First-principles data

formula	symmetry	experiment	method	result
CrO₄V	#12	CrO4V (phase II): band gap 2.6 eV	DFT-HSE06	calculated electronic band gap 2.37 eV
CsCmO₃	#221	-	DFT-r2SCAN	Cs 5p orbital occupancy per atom 5.9; cesium 5p band centre (filled states only, Fermi level at zero) -6.06 eV; Cm 6d PDOS per atom integrated over occupied states 1.5; occupied Cm 6d band center relative to the Fermi level -2.81 eV; Cm 5f PDOS per atom integrated over occupied states 6.8; occupied Cm 5f band center relative to the Fermi level -2.04 eV
YPtZn3	P21/m	-	DFT-r2SCAN	Y 4d orbital occupancy per atom 2.5; yttrium 4d band centre (filled states only, Fermi level at zero) -2.72 eV; Pt 5d orbital occupancy per atom 9.2; platinum 5d band centre (filled states only, Fermi level at zero) -3.52 eV; Zn 3d orbital occupancy per atom 10; zinc 3d band centre (filled states only, Fermi level at zero) -7.58 eV
Ca₃Ge₃In₂	#63	-	DFT-r2SCAN	ΔE_f -0.53 eV atom⁻¹